compound, space group, functional, volume [Å³/atom]
HfS2 (hafnium sulfide), P6_3mc, optB88-vdW, 22.6